Simulation summary

Within r2SCAN, an O atom (bonded to 4 Zn; 3.05 Å from the defect) at an O vacancy with two H 4.1 and 4.2 Å away (charge 0; as two H on metals; the missing O was bonded to 4 In; the metals nearest to the vacant site are In at 2.3 Å, In at 2.6 Å, In at 2.6 Å, In at 2.8 Å and Zn at 3.0 Å) in amorphous In-Zn oxide (In:Zn = 1:2) (remark: such values missed their lab check; a learned potential made the glass) is found to have a ¹⁷O quadrupole coupling C_Q (eQV_zz/h) of 2.68 MHz and an asymmetry parameter η of the electric field gradient tensor of 0.46.

Cl diffusion along the Σ17 (530)[001] symmetric tilt grain boundary in bcc Mo was studied in PBEsol (remark: the same calculation in r2SCAN missed its lab check), where its total activation energy for diffusion along [001] equals 1.49 eV, its total activation energy for diffusion along [3-50] equals 2.49 eV, its minimum activation energy over directions, referenced to bulk diffusion equals -1.67 eV and its Q_gb,min − Q_bulk + E_seg equals -3.37 eV.

the gas-phase reaction Ti(NMe2)(OMe)3 → Ti(OMe)3 + NMe2 was studied in a collision-limit estimate on r²SCAN-D4//PBE0-D3(BJ) (remark: not checked against measurements), where its common logarithm of an upper bound on the high-pressure-limit rate constant in s⁻¹ at 200 °C equals -12.3, its common logarithm of an upper bound on the high-pressure-limit rate constant in s⁻¹ at 300 °C equals -6.7 and its common logarithm of an upper bound on the high-pressure-limit rate constant in s⁻¹ at 400 °C equals -2.7.

Within HISS, Cl on O's site in amorphous Ga-Zn oxide (Ga:Zn = 5:1) (at an O site originally bonded to Ga at 1.83 Å, Ga at 1.84 Å, Ga at 1.92 Å) (remark: a learned potential made the glass; not checked against measurements; one site in one model) is found to have a Fermi level, counted upwards from the conduction band minimum, at which the ion takes two electrons and parts into a neutral O vacancy and a distant ion (charge +1) of -1.00 eV.

TS2 of aqueous F⁻ etching of the Si-N bond in Si(NH2)3-NH2, a silicon nitride cluster (6 further explicit waters, etchant at 1 mol/L, associative path; at this point: H transfer) was studied in B3LYP-D4/C-PCM, where its r(Si–N_leaving) equals 1.889 Å and its modulus of the imaginary frequency ω_i equals 774 cm⁻¹.

An O atom (bonded to 2 In and 1 Ga; 3.22 Å from the defect) at an O vacancy holding two H (charge 0; as two H on metals; the missing O was bonded to 2 In and 1 Zn; nearest metals Zn at 2.0 Å, In at 2.1 Å, Zn at 2.9 Å, In at 3.1 Å and Zn at 3.4 Å) in amorphous multicomponent oxide with In, Ga and Zn cations in a mole ratio of 2:1:2 was studied in r2SCAN (remark: not checked against measurements; a learned potential made the glass; includes a lasting rearrangement of the glass; with the core hole its sign may differ), where its initial-state contribution to the O 1s binding energy shift from the average over O atoms in the defect-free film equals 0.54 eV and its initial-state oxygen 1s core-electron binding energy minus that of the same atom without the defect equals 0.13 eV.

Within harmonic transition-state theory on rev-vdW-DF2, the elementary step SiH4* → SiH3* + H* on F-covered Rh(111) with 11.9 preadsorbed F atoms per nm² (in-plane cell area 1.01 nm²) (remark: this method missed its lab check on clean surfaces' barriers; it may split as it lands) is found to have a log10 of the forward rate constant in s⁻¹ at 200 °C of 5.8, a log10 of the forward rate constant in s⁻¹ at 300 °C of 6.9 and a log10 of the forward rate constant in s⁻¹ at 400 °C of 7.6.

Within HSE06, interstitial H in amorphous In-Sn-Zn oxide (In:Sn:Zn = 3:1:2) (mean over 3 sites with 1 In + 2 Zn around the hydroxyl's O, Fermi level at the conduction band minimum, against ½H2) (remark: a learned potential made the glass; not checked against measurements) is found to have a charged-state formation energy (q = +1) of -0.91 eV.

Within rev-vdW-DF2//r²SCAN+rVV10, the reaction HCl(g) → Cl(surface) + 1/2 H2(g) on initially bare 4H-SiC(11-20) after adsorption of 18.6 Cl per nm² (surface area of 1.07 nm² per cell) (remark: r2SCAN+rVV10 missed its lab check on metals; a rebuilt layer, which a real surface needn't reach) is found to have a mean energy change of the reaction on going from zero to this coverage of -0.59 eV.

Within HSE06, Ag on Zn's site in zinc-blende ZnS (space group F-43m) (remark: a charge may not be stable; a lower state may be missing; a further charge may be stable) is found to have a max. stable charge state q of 1 e and a minimum stable charge state of -1 e.

Within r²SCAN with half a core hole, an O atom (neighbours Ga at 1.83 Å (which has 4 O), Ga at 1.84 Å (4 O), Zn at 2.06 Å (4 O)) in amorphous multicomponent oxide with In, Ga and Zn cations in a mole ratio of 2:3:1 (pristine, quenched model 1, 1 eV broadening, energies calibrated against the measured ZnO peak) (remark: not checked against measurements; a learned potential made the glass) is found to have an O K-edge XANES peak height (absolute cross section, peak 1 of 2) of 1.18 Mb and a maximum cross-section σ_max of O K-edge absorption peak 2 of 2 of 1.50 Mb.

Within DD-PBE0 on r²SCAN geometries, an extra Ag atom in amorphous sp²-bonded BN (q = +1, E_F = E_g/2 above the VBM, average of the lowest-energy sites of all cells) (remark: not checked against measurements; the glass is a bond-switching model; the glass settled further in some cells) is found to have a solution energy with a gas-phase Ag atom as reference of -1.55 eV.

Within r²SCAN+rVV10, Zr-doped layered hexagonal AlN with charge-compensating cation vacancies (Zr on 6.25%, vacancies on 2.08% of cation sites), layers held flat (Al44Zr3N48 SQS supercell, one configuration, coherent with wurtzite (0001) at -3% biaxial strain) is found to have an effective coordination number (ECN) of Al of 3.2, a mean interatomic distance from Al to its bonded neighbors of 1.771 Å, an effective coordination number (ECN) of Zr of 3.8, a mean interatomic distance from Zr to its bonded neighbors of 1.980 Å, an effective coordination number (ECN) of N of 3.1 and a mean interatomic distance from N to its bonded neighbors of 1.780 Å.

Within DD-r²SCAN, N on O's site next to Y on Hf's site in HfSiO4 (space group I41/amd) (in its lowest form at each charge) (remark: the supercell may bias an open shell's anisotropy; not checked against measurements) is found to have a rate of change of formation energy with (001) in-plane biaxial tensile strain at charge 0 of -242 meV/%, a dE_f/dε for uniaxial stress ∥ [100] (ε > 0 in tension, q = 0, min. over orientations) of -156 meV/% and a highest slope of formation energy vs. tensile strain among defect orientations, uniaxial stress along [100], charge 0 of -74 meV/%.

gaseous LaCl3(py)⁻ (doublet, anion of: trichloro(pyridine)lanthanum) was studied in ωB97X-D3(BJ), where its centre-to-ligand La–Cl distance equals 2.672 Å, its d(La–N) equals 2.403 Å, its smallest angle between two La–Cl bonds at the same La atom equals 110 deg, its maximum Cl-La-Cl angle equals 114 deg, its smallest Cl–La–N bond angle equals 105 deg and its θ_max(Cl–La–N) equals 109 deg.

interstitial H near the HfO2/Ge(001) interface (0.4 Å into the Ge from interface 2, the lower (001) face of Ge against HfO2, bonded to 1 O at charge +1, bonded to 1 O at charge -1) was studied in TASK (remark: one site in one model; one charge is only metastable; its rebonding leaves an atom further out short of a bond; its depth differs with its charge; the same calculation in HSE06 missed its lab check), where its trap energy E_T − E_V for the +1/0 transition, referenced to the Ge valence band equals 2.56 eV.